With BLYP, we obtain for a neutral vacancy on the lithium sublattice (VLi) (12-fold site) in hexagonal Li10N3Br [#187] (calculated in a cell of 28 atoms) a calculated widest gap near the Fermi level of 1.394 eV and a calculated gap between filled and empty levels of 0.162 eV.
With MS1, we obtain for a (100) film of NbNiAs (about 9 Å thick, with Sb for the outermost As) a density of states within about 0.2 eV of the Fermi level of 0.619 states/eV per atom.
With r2SCAN, we obtain for neutral antisite copper on the rhodium sublattice (CuRh) in cubic RhAuCu4 [#216] (calculated in a cell of 24 atoms) a mean outward shift of the defect site's first shell of neighbours of -0.011 Å and a largest shift of a host atom of 0.071 Å.
With HSE06, we obtain for the (11-20) face of rhombohedral Gd2CCl [#166] (thickness t = 3.6 Å) a magnetic moment of 3.75 μB per atom.
With PBEsol, we obtain for a (001) film of TiPt4 (about 14 Å thick (on the ordered crystal's own axes), with Ni for the outermost Pt) a mean distance to the nearest neighbour of 2.566 Å, a height between the outermost atoms of 11.94 Å and a distance from a replaced site to the nearest atom of the rest of the film of 2.441 Å.
With HSE06, we obtain for the (010) face of orthorhombic In4PAs3 [#31] (thickness t = 17.1 Å) an electron affinity of 4.13 eV.
With r2SCAN, we obtain for the (11-20) face of rhombohedral LiAuH2 [#166] (thickness t = 14.1 Å) (remark: doubtful: the k-points may have missed a band edge, or a crossing of bands) an electron affinity of 3.75 eV.
Calculations on tetragonal Nb3Au2 [#139] with WC yield a density of states within about 0.4 eV of the Fermi level of 0.668 states/eV per atom.
Calculations on In substituting for Pb (site 1 of 2) in Pb2ZrNbO6 [R3m] (1 in 8) with PBEsol yield a density of states within about 0.4 eV of the Fermi level of 0.303 states/eV per atom.
With LDA, we obtain for monoclinic Y5Ge2O12 [#12] a density of states within about 0.4 eV of the Fermi level of 0.620 states/eV per atom.
With mTASK, we obtain for nitrogen at the oxygen position (NO) (site 4 of 4) in squaric acid (C2HO2) (site fraction 1/16) a net spin moment of the cell of 0.998 μB and a largest spin moment on one atom of 0.349 μB.
Calculations on the (11-20) face of hexagonal Ru2Co [#187] (thickness t = 7.9 Å) with HSE06 yield a work function of 4.19 eV.
With r2SCAN, we obtain for monoclinic Ga19Sn2P15Sb6 [#8] (dopants on mutually distant sites) (remark: doubtful) an interaction energy of the pair (negative for attraction) of 0.103 eV.
Calculations on Pd2AgSn [P4/mmm] with r2SCAN yield a density of states within about 0.4 eV of the Fermi level of 0.469 states/eV per atom.
With HSE06, we obtain for the (100) face of tetragonal Ir2PdSi2 [#127] (thickness t = 17.5 Å) (remark: doubtful: it includes the strain energy of another functional's geometry) a surface energy of 2.31 J/m².
Calculations on the (100) face of tetragonal MgCu2GeSe4 [#121] (thickness t = 14.3 Å) with PBEsol yield a calculated smallest direct gap of 0.701 eV.
With r2SCAN, we obtain for tetragonal CaCd2SbBr3 [#123] a formation energy of -1.16 eV per atom.
Calculations on the (100) surface of V5Cr [Cmmm] (10.4 Å film) with HSE06 yield a work function of 4.77 eV.
With r2SCAN, we obtain for the (101) face of tetragonal CaLaCo4P4 [#123] (thickness t = 3.5 Å) a density of states within about 0.2 eV of the Fermi level of 0.442 states/eV per atom, a spin polarisation near the Fermi level of -61.76 % and a largest spin moment on one atom of 1.268 μB.
Calculations on the (11-20) face of trigonal BaSrCu2Si2 [#164] (thickness t = 8.2 Å) with SG4 yield a work function of 3.02 eV.
With HISS, we obtain for Sr3BeN2O [P4/mmm] a calculated band gap of 2.62 eV.
Calculations on the (110) face of tetragonal Zr4WZn3 [#123] (thickness t = 4.7 Å) with HSEsol yield a density of states within about 0.2 eV of the Fermi level of 0.717 states/eV per atom.
With rVV10, we obtain for a sheet of rhombohedral Sc2PTe2 [#166] (2L) a cleavage energy of 0.47 J/m².
With HSE06, we obtain for the (010) face of monoclinic MgZn2Se2Te [#8] (thickness t = 8.3 Å) a calculated smallest direct gap of 3.093 eV.
With r2SCAN, we obtain for Ge substituting for Si in Ag2ZnSiTe4 [I-42m] (1 in 5) a substitution energy of 0.09 eV.
With SCAN+rVV10, we obtain for the (100) face of tetragonal ZrPd2Au [#139] (thickness t = 6.0 Å) (remark: doubtful: it includes the strain energy of another functional's geometry) a surface energy of 2.26 J/m².
Calculations on the neutral silicon self-interstitial (Si(i)) in monoclinic Ge7Si5 [#6] (Ge-rich environment, 24 atoms per supercell) with HSE06 (remark: doubtful: it includes the strain energy of another functional's geometry) yield a formation energy of 4.26 eV.
With AM05, we obtain for NbV2Ru6Zn3 [Immm] (remark: doubtful: it includes the strain energy of another functional's geometry) an energy of mixing from NbRu2Zn and VRu2Zn in the Fm-3m structure of 4.759 meV/atom.
With HSE06, we obtain for neutral antisite nickel on the zinc sublattice (NiZn) in monoclinic Zr3Ir2NiZn2Ga [#8] (calculated in a cell of 27 atoms) a density of states within about 0.4 eV of the Fermi level of 0.531 states/eV per atom.
With vdW-DF-C09, we obtain for orthorhombic LaBiO2IBr [#44] a hole mass (harmonic mean over directions) of 1.262 m_e.
With SOGGA11, we obtain for monoclinic InSb2S4F [#12] (remark: doubtful: it includes the strain energy of another functional's geometry) a formation energy of -0.51 eV per atom.
With TPSSh, we obtain for tungsten at the molybdenum position (WMo) in cubic MoCoGa [#216] (site fraction 1/8) a calculated widest gap near the Fermi level of 0.316 eV and a calculated gap between filled and empty levels of 0.316 eV.